DFT results

At the MACE-MPA-0 (machine-learned potential) level, YMn2Ga2C (P4/mmm) (remark: without LO-TO splitting) shows a highest Γ-point phonon frequency of 480 cm⁻¹. According to MACE-MPA-0 (machine-learned potential), Re1 W2 (Cmmm) (remark: without LO-TO splitting) has a highest Γ-point phonon frequency of 172 cm⁻¹. At the HSE12s+SOC level, Au1 In2 Ti1 (P4/mmm) (-2.4% uniaxial strain along [001]) (remark: without LO-TO splitting) shows a highest Γ-point phonon frequency of 242 cm⁻¹. At the PET-OMat-S (machine-learned potential) level, KLiCu2Br4 (I222) (remark: without LO-TO splitting) shows a highest Γ-point phonon frequency of 296 cm⁻¹.